Compound & Symmetry & Method & Result \\
\hline
Mg$_{6}$Ir$_{2}$Pt intermetallic & P$\bar{3}$m1, No. 164 & DFT (r2SCAN) & imaginary part of the dielectric constant due to interband transitions at 3 eV 13; imaginary part of the dielectric constant due to interband transitions at 5 eV 4.7 \\
ScPd$_{2}$Cu$_{3}$ intermetallic & C2/c, No. 15 & DFT (r2SCAN) & imaginary part of the dielectric constant due to interband transitions at 3 eV 14; imaginary part of the dielectric constant due to interband transitions at 5 eV 7.4 \\
LaMg4Ag & P-62m & DFT (r2SCAN) & imaginary part of the dielectric constant due to interband transitions at 3 eV 7.9; imaginary part of the dielectric constant due to interband transitions at 5 eV 3.5 \\
TiIr$_{3}$B$_{4}$ (titanium iridium boride) & P6$_{3}$/m, No. 176 & DFT (r2SCAN) & imaginary part of the dielectric constant due to interband transitions at 3 eV 23; imaginary part of the dielectric constant due to interband transitions at 5 eV 12 \\
Ag2Au7Ga2 & Immm & DFT (r2SCAN) & imaginary part of the dielectric constant due to interband transitions at 0.5 eV 138; imaginary part of the dielectric constant due to interband transitions at 0.75 eV 74; imaginary part of the dielectric constant due to interband transitions at 1 eV 50; imaginary part of the dielectric constant due to interband transitions at 1.25 eV 35; imaginary part of the dielectric constant due to interband transitions at 1.5 eV 23; imaginary part of the dielectric constant due to interband transitions at 2 eV 11 \\
BaMg2Ag4Al & R-3m & DFT (r2SCAN) & imaginary part of the dielectric constant due to interband transitions at 0.5 eV 59; imaginary part of the dielectric constant due to interband transitions at 0.75 eV 35; imaginary part of the dielectric constant due to interband transitions at 1 eV 29; imaginary part of the dielectric constant due to interband transitions at 1.25 eV 22; imaginary part of the dielectric constant due to interband transitions at 1.5 eV 19; imaginary part of the dielectric constant due to interband transitions at 2 eV 12 \\
NbPd$_{6}$Au$_{2}$ intermetallic & P4$_{2}$/mnm, No. 136 & DFT (r2SCAN) & imaginary part of the dielectric constant due to interband transitions at 0.5 eV 52; imaginary part of the dielectric constant due to interband transitions at 0.75 eV 42; imaginary part of the dielectric constant due to interband transitions at 1 eV 44; imaginary part of the dielectric constant due to interband transitions at 1.25 eV 39; imaginary part of the dielectric constant due to interband transitions at 1.5 eV 37; imaginary part of the dielectric constant due to interband transitions at 2 eV 33 \\
Ca$_{2}$CoAgN (calcium cobalt silver nitride) & P4/mmm, No. 123 & DFT (r2SCAN) & imaginary part of the dielectric constant due to interband transitions at 0.5 eV 35; imaginary part of the dielectric constant due to interband transitions at 0.75 eV 16; imaginary part of the dielectric constant due to interband transitions at 1 eV 13; imaginary part of the dielectric constant due to interband transitions at 1.25 eV 16; imaginary part of the dielectric constant due to interband transitions at 1.5 eV 13; imaginary part of the dielectric constant due to interband transitions at 2 eV 12 \\
CaAu$_{2}$Zn$_{3}$ intermetallic & P6/mmm, No. 191 & DFT (r2SCAN) & imaginary part of the dielectric constant due to interband transitions at 0.5 eV 76; imaginary part of the dielectric constant due to interband transitions at 0.75 eV 51; imaginary part of the dielectric constant due to interband transitions at 1 eV 33; imaginary part of the dielectric constant due to interband transitions at 1.25 eV 17; imaginary part of the dielectric constant due to interband transitions at 1.5 eV 14; imaginary part of the dielectric constant due to interband transitions at 2 eV 7.8 \\
Co$_{2}$AlSi (cobalt aluminum silicide) & P4/mmm, No. 123 & DFT (r2SCAN) & imaginary part of the dielectric constant due to interband transitions at 0.5 eV 13; imaginary part of the dielectric constant due to interband transitions at 0.75 eV 6.7; imaginary part of the dielectric constant due to interband transitions at 1 eV 5.5; imaginary part of the dielectric constant due to interband transitions at 1.25 eV 6.4; imaginary part of the dielectric constant due to interband transitions at 1.5 eV 6.9; imaginary part of the dielectric constant due to interband transitions at 2 eV 9.0 \\
TaAgAu$_{2}$ intermetallic & R3m, No. 160 & DFT (r2SCAN) & imaginary part of the dielectric constant due to interband transitions at 0.5 eV 25; imaginary part of the dielectric constant due to interband transitions at 0.75 eV 44; imaginary part of the dielectric constant due to interband transitions at 1 eV 43; imaginary part of the dielectric constant due to interband transitions at 1.25 eV 49; imaginary part of the dielectric constant due to interband transitions at 1.5 eV 51; imaginary part of the dielectric constant due to interband transitions at 2 eV 20 \\
Rh$_{2}$AuZn$_{8}$ intermetallic & C2/m, No. 12 & DFT (r2SCAN) & imaginary part of the dielectric constant due to interband transitions at 0.5 eV 58; imaginary part of the dielectric constant due to interband transitions at 0.75 eV 50; imaginary part of the dielectric constant due to interband transitions at 1 eV 45; imaginary part of the dielectric constant due to interband transitions at 1.25 eV 31; imaginary part of the dielectric constant due to interband transitions at 1.5 eV 22; imaginary part of the dielectric constant due to interband transitions at 2 eV 17 \\
Ca$_{2}$AgSi$_{3}$ (calcium silver silicide) & Fddd, No. 70 & DFT (r2SCAN) & imaginary part of the dielectric constant due to interband transitions at 3 eV 15; imaginary part of the dielectric constant due to interband transitions at 5 eV 7.0 \\
La$_{3}$Zn$_{2}$In$_{3}$ intermetallic & Cmcm, No. 63 & DFT (r2SCAN) & imaginary part of the dielectric constant due to interband transitions at 3 eV 11; imaginary part of the dielectric constant due to interband transitions at 5 eV 6.6 \\
Ca$_{2}$IrAgC (calcium iridium silver carbide) & P4/mmm, No. 123 & DFT (r2SCAN) & imaginary part of the dielectric constant due to interband transitions at 3 eV 8.4; imaginary part of the dielectric constant due to interband transitions at 5 eV 3.4 \\
Mg$_{3}$Pd intermetallic & Pmmn, No. 59 & DFT (r2SCAN) & imaginary part of the dielectric constant due to interband transitions at 3 eV 8.0; imaginary part of the dielectric constant due to interband transitions at 5 eV 2.6 \\